First-principles data

Crystal & Space group & Theory & D_calc [g/cc] & Cohesive energy of the solid [eV atom⁻¹] & Density of states at the Fermi level [per eV per atom] \\
\hline
Rh4SrCsGe4 & P4/mmm & r²SCAN & 6.92 & 4.65 & 0.294 \\